First-principles data

crystal; space group; system; theory; remark; result
tin selenide SnSe; -; nanosheet; HSEsol; -; calculated smallest direct gap 1.324 eV
intermetallic PtRuCuAl; Pmmm; at 9 GPa; DFT-PBEsol; -; volume 13 Å³/atom
InGa2Al3N6; Cm; -; DFT-PBE; -; formation energy per atom -0.8 eV/atom
lead tin titanium oxide Pb2SnTiO6; P4/mmm; -; DFT-PBE; -; calculated band gap 1.8 eV
cadmium zinc aluminum oxide CdZnAl4O8; F-43m; at 20 GPa; DFT-r2SCAN; doubtful; reciprocal of the direction-averaged inverse hole effective mass 0.974 m0
Be12Pt; I4/mmm; +2.25% uniaxial strain along [001], other dimensions held; DFT-PBE; without LO-TO splitting; highest optical phonon frequency at Γ 806 cm^-1
Mg2SeTe; R3m; -; WC; -; electron band mass 0.19 m0
platinum palladium nickel silicide Pt2PdNiSi4; Pm; at 4 GPa; DFT (LDA); -; DOS within ~0.2 eV of EF 0.271 states/eV per atom
hafnium telluride HfTe5; Cmcm; +2% biaxial strain in the (010) plane, other dimensions held; SevenNet-0+D3(BJ) (machine-learned potential); -; "energy difference ΔE with respect to the unstrained lattice 6.011 meV atom⁻¹; average of the two in-plane principal stresses (tension taken as positive) 1.424 GPa"
calcium lanthanum chromium oxide CaLa2CrO6; R-3; -; LAK; -; calculated band gap 0.0 eV
intermetallic Au2Cu2In3Sn; Pmm2; +2% biaxial strain in the (010) plane; PET-OMat-S (machine-learned potential); -; volume 21 Å³/atom
indium aluminum antimonide InAlSb2; P-4m2; -2.25% biaxial strain in the (001) plane, other dimensions held; DFT-HSE06; -; calculated band gap 1.4 eV